First-principles data

zirconium niobium aluminum carbide (ZrNbAlC) (No. 164), Si-on-Al substitution (SiAl), 1 out of 8 | LDA | electronic DOS in a window of about ±0.4 eV centered on the Fermi energy: 0.386 states/eV per atom
Pd3SSeTl2 (No. 160) | r²SCAN+SOC | electronic DOS in a window of about ±0.4 eV centered on the Fermi energy: 0.510 states/eV per atom
ordered Ba0.5Sr0.5InP (No. 74) | SCAN+rVV10 | electronic DOS in a window of about ±0.4 eV centered on the Fermi energy: 0.282 states/eV per atom
potassium niobium ruthenium oxide (K2NbRuO6) (No. 225), neutral interstitial C (C_i), 30-atom simulation cell | HSE12s | electronic DOS in a window of about ±0.4 eV centered on the Fermi energy: 0.237 states/eV per atom